r²SCAN predicts that Ti17S20 (#160) has a compression modulus of 99 GPa.
r²SCAN gives Pt2GeSi (P21/c) a compression modulus of 169 GPa.
r²SCAN predicts that MnNi2 (#12) has a compression modulus of 174 GPa.
r²SCAN gives Ca5Tb4Ge10 (#65) a compression modulus of 63 GPa.
r²SCAN gives Al3TaN4 (#194) a compression modulus of 298 GPa.
r²SCAN predicts that CaHfO3 (R3c) has a compression modulus of 165 GPa.
r²SCAN gives Mg2RhV3O8 (#166) a compression modulus of 183 GPa.
r2SCAN+rVV10 gives YHI2 (#194) a compression modulus of 27 GPa.